First-principles data

Compound & Space group & System & Theory & Remark & Result & lab value \\
\hline
AlGa2PAs2 & Imm2 & (100) surface, 4.0 Å film & PBE & - & EA 3.65 eV & - \\
bismuth(III) sulfide & R$\bar{3}$m, #166 & 2D sheet, layer number N = 1 & HSE06@PBE & - & calculated E$_g$^dir 2.021 eV & Bi2S3 (Pnma): smallest direct gap 1.7 eV (electrodeposited film) \\
rock-salt LuBi & Fm-3m & (001) surface, 15.3 Å film & r2SCAN & - & DOS near E$_F$ (about ±0.2 eV) 0.105 states/eV per atom & - \\
aluminium phosphate(001) & P2$_1$, #4 & thickness t = 9.0 Å & PBE & - & calculated E$_g$ 3.75 eV & bulk AlPO4 (phase not stated): optical gap 8.1 eV \\
B1 zirconium monocarbide & - & point defect Y$_{Zr}$, sublattice concentration 1/16 & PET-OMat-S (machine-learned potential) & - & substitution energy E$_{sub}$ 1.74 eV & - \\
NbWO$_4$ & Cmmm, #65 & - & PBE & without LO-TO splitting & highest Γ-point phonon frequency 657 cm-1 & - \\
ordered In$_{0.6}$Al$_{0.4}$As$_{0.8}$P$_{0.2}$ & Imm2, #44 & - & SevenNet-0 (machine-learned potential) & - & polycrystalline longitudinal sound velocity 4.291 km s⁻¹; v$_t$ (polycrystal) 2.252 km s⁻¹; θ$_D$^el 252.2 K & - \\
K$_2$PtH$_4$(100) & I4/mmm, #139 & thickness t = 8.5 Å & PBEsol & - & film thickness t from the outermost nuclear positions 7.869 Å; minimum distance between any two atoms 1.639 Å & - \\
PbSnSe2 & P4/nmm & neutral H interstitial, 32-atom cell, from the pure elements & LDA & doubtful & formation energy E$_f$ 0.96 eV & - \\
W$_2$MoN$_3$ & P3m1, #156 & point defect Zr$_{W}$ (site 1 of 4), 25% Zr doping & PBE & - & a-axis lattice constant 3.043 Å; c-axis length 18.60 Å; mean distance between the dopant and its 4 nearest neighbours 2.104 Å; per-atom volume change ΔV/V$_0$ 4.897 % & - \\
MgZn$_5$O$_6$ & P3m1, #156 & point defect Mg$_{Zn}^{×}$ (site 1 of 5), periodic cell with 36 atoms & HSE06@PBE & - & calculated largest spacing between adjacent energy levels near the Fermi level 2.886 eV; calculated E$_{gap}$ (HOMO-LUMO) 2.886 eV & - \\
Ba$_2$LaNbO$_6$(010) & C2/m, #12 & thickness t = 6.1 Å & PET-MAD-S 1.6 (machine-learned potential) & - & γ$_{surf}$ 1.02 J/m² & - \\
MgZn$_2$O$_3$ & Pmm2, #25 & point defect Ag$_{Zn}$ (site 3 of 3), 6.25% Ag doping & r2SCAN & - & total spin moment per cell 1 Bohr magnetons; largest atomic spin magnetic moment 0.279 Bohr magnetons & - \\
YGaAl$_2$N$_4$(010) & C2/m, #12 & thickness t = 6.1 Å & r2SCAN & - & calculated E$_g$^dir 1.427 eV & - \\
ordered In$_{0.5}$Ga$_{0.5}$AlO$_3$ & Cm, #8 & - & PBE & - & CBM effective mass 0.29 m_0 & - \\
MoSiC$_2$ & P6$_3$mc, #186 & point defect C$_{i}^{×}$, periodic cell with 32 atoms & PBE & - & DOS near E$_F$ (about ±0.4 eV) 0.406 states/eV per atom & - \\